Simulation summary

r²SCAN+rVV10 run on Sr-substituted polar orthorhombic Hf0.5Zr0.5O2 with Sr on 3.12% of cation sites and 1.56% of the O sites vacant to compensate it, (001) layer, -1% biaxial strain, one quasi-random Zr16Hf15SrO63 structure, lowest polarization-inversion path found with no constraint on the path, 32 formula units finished: volume per cation at the transition state = 33.46 Å^3, computed energy gap (at the transition state) = 4.20 eV
r²SCAN+rVV10 run on wurtzite GaN with Sr on 25% of the cation sites and Si on 25% of the cation sites, stress-free, one quasi-random Ga24Sr12Si12N48 cell, uniform polarization reversal through the layered hexagonal structure finished: volume per cation at the transition state = 25.87 Å^3, c/a at the transition state = 1.365, computed energy gap (at the transition state) = 0.80 eV
r²SCAN+rVV10 run on boron and lutetium co-doped zinc blende AlN, 4.17 at.% B and 4.17 at.% Lu on the cation sublattice, no applied stress, one SQS realization with cell contents Al44B2Lu2N48 finished: cell volume per cation = 20.81 Å^3
r²SCAN+rVV10 run on planar-constrained hexagonal h-ZnO with 25% of the cations replaced by Na and 25% by Al, no applied stress, one SQS realization with cell contents Zn24Na12Al12O48 finished: cell volume per cation = 22.48 Å^3, lattice constant ratio (c/a) = 1.229